At the PBEsol ΔSCF on r²SCAN+rVV10 geometries level, a surface Ni atom (bonded to 9 Ni, and to Ti of the adsorbate; level with the adsorbate-free surface's top heavy atom; one of 2 alike) beside the adsorbed product of the step Ti(NMe2)4 → Ti(NMe2)3* + NMe2* on bare Ni(111) (coverage 1.20 per nm²) (remark: its lab check passed, but had no case like this; its calibration, in a metal, may not carry over; the product may have lower forms; about the mean of a spin-split line) shows a core-level Ni 2p3/2 binding energy (from the Fermi level, calibrated to one measured line) of 851.83 eV.
According to r²SCAN on r²SCAN+rVV10 geometries, a Cl atom (bonded to Zr; one of 4 alike) of intact adsorbed ZrCl4 on a-Si<sub>2</sub>N<sub>2</sub>O with 1.7 NH<sub>2</sub>/nm², 3.4 OH/nm² and 3.4 NH/nm² (coverage 0.85 per nm²) (remark: one small patch, and a learned potential made the glass; the surface is metastable, as it has a lower form) has a Bader charge of Cl (ground state) of -0.60 e, a Bader charge of Cl (with the core hole, counting its charge) of 0.09 e, an adsorbate's gain of Bader electrons with the core hole (which overstates the charge transfer) of 0.13 and a range of the initial-state Cl 2p3/2 shifts over the like atoms (highest less lowest) of 0.19 eV.
At the ωB97M-V/SMD//B3LYP-D4 level, the third intermediate in the aqueous cleavage of the Si-O bond of SiF3-OAl(OH)2(H2O) (a cluster model of a silicate of Al) by HF (3 further explicit waters, etchant at 1 mol/L, associative path; at this point: adduct) shows a Si-O Wiberg bond order (bond to the leaving group) of 0.48, an intrinsic atomic orbital charge on the central Si of 2.00 e and an intrinsic atomic orbital charge on the leaving O of -0.85 e.
According to RPBE, diffusion of the pair of substitutional Cl and a vacancy on Cu sites along the (112)[1-10] symmetric tilt grain boundary in θ-CuAl2 (remark: not checked against measurements; a path might leave an antisite behind; the defect's lowest form includes an antisite, and might come apart; a lower path may exist) has a migration barrier in the easiest direction minus the bulk's of 1.04 eV and a migration barrier in the easiest direction minus the bulk's, plus the segregation energy of -0.17 eV.
At the GGA-PBEsol level, diffusion of the Si self-interstitial along the coincidence interface of tetragonal MoSi2(110) with bcc Ta(110) (matched at 3:7 surface cells, rotated by 24.7°, Ta strained by 1.4% and -3.1%) (remark: the same calculation in r2SCAN missed its lab check; an idealized interface) shows a segregation energy from the same defect in bulk MoSi2 (negative if bound) of -3.25 eV.
According to optB86b-vdW on r²SCAN geometries, dissolved La in Ru2Al3 [I4/mmm] (rich limits set by the pure elements or spontaneous vacancies, ignoring other compounds) (remark: the same calculation in r2SCAN missed its lab check) has an equilibrium activation energy of diffusion by Ru vacancies, from its most stable site (Ru-rich) of 6.91 eV, an equilibrium activation energy of diffusion by Al vacancies, from its most stable site (Ru-rich) of 2.82 eV, an equilibrium activation energy of diffusion by Ru vacancies, from its most stable site (Al-rich) of 2.92 eV and an equilibrium activation energy of diffusion by Al vacancies, from its most stable site (Al-rich) of 4.41 eV.
At the r²SCAN level, Ir<sub>Si</sub> in Mo<sub>3</sub>Si [Pm-3n, No. 223] shows a Bader charge of Ir of -1.42 e, a magnetic moment of Ir of 0 μB, a relaxation volume of 3.7 Å³ and a shortest Ir-Mo distance of 2.76 Å.
According to r²SCAN, an In atom (bonded to 6 O; 3.96 Å from the defect) at an O vacancy (charge +2; the missing O was bonded to 4 In; nearest metals In at 2.4 Å, In at 2.5 Å, In at 2.5 Å, In at 2.7 Å and Zn at 3.5 Å) in non-crystalline In-Zn oxide of metal composition In:Zn = 2:1 (remark: such values missed their lab check, which had only other elements; a learned potential made the glass) has a quadrupole coupling C_Q of ¹¹⁵In of 94 MHz and a field-gradient asymmetry η of 0.59.
According to LAK on r²SCAN geometries, an O atom (bonded to 1 In and 3 Zn; 3.82 Å from the defect) at interstitial H (charge +1; as a hydroxyl; nearest metals Zn at 2.2 Å, Zn at 2.4 Å, Zn at 2.4 Å, Zn at 2.5 Å and Zn at 3.2 Å) in amorphous In-Ga-Zn oxide (In:Ga:Zn = 2:1:3) (remark: such values missed their lab check; a learned potential made the glass; includes a lasting rearrangement of the glass) has a quadrupole coupling C_Q of ¹⁷O of 1.86 MHz.
According to transition-state theory on r²SCAN+rVV10, the etch step (*Ge)GeCl3 → *GeCl + GeCl2(g) (GeCl2 leaving; once the site has reacted with 2 HCl) on Ge(111):H (1 H per top Ge) (1.25 nm² cell) (remark: this method missed its lab check on barriers) has a log10 of the rate constant of crossing the barrier in s⁻¹ (25 °C) of -2.6, a log10 of the rate constant of crossing the barrier in s⁻¹ (250 °C) of 4.3 and a log10 of the rate constant of crossing the barrier in s⁻¹ (600 °C) of 8.0.
At the BEEF-vdW on rev-vdW-DF2 geometries level, an ordered monolayer of the phosphonic acid C18H39O3P (R-PO(OH)2 → RPO3* + H2, R = octadecyl) on bare Pt(111) (3.75 molecules per nm², 1 per cell) (remark: this kind of calculation missed its lab check; such changes were mostly too negative) shows a change in work function on coating of -1.21 eV.
According to ωB97M-V/SMD//B3LYP-D4, the intermediate in the aqueous cleavage of the Al-O bond of AlF2(H2O)-OAl(OH)2(H2O) (a cluster model of Al2O3) by HF with H3O⁺ (3 further explicit waters, etchant at 1 mol/L, its parts already together, a path on which the metal first binds the new group; at this point: with the bond whole and a new group other than water on the metal) has a Al-O Wiberg bond order (bond to the leaving group) of 0.39 and an intrinsic atomic orbital charge on the central Al of 1.52 e.